First-principles data

DFT-r2SCAN gives the (111) surface of Y3Cu2 [Cmmm] a work function φ of 3.34 eV.
PBEsol+DMFT at 600 K predicts that MnBi3O7 [#6] has a proportion of states on the magnetic ions at the poorer edge of the DMFT band gap, defined as 0 if the gap is absent or set by a broad band of 24 %.
DFT-r2SCAN predicts that WSnO4 (0 1 0) [#52] has an ionization potential of 5.27 eV.
vdW-DF-cx gives AlGeTe [#166] a ΔH_f of -0.25 eV atom⁻¹.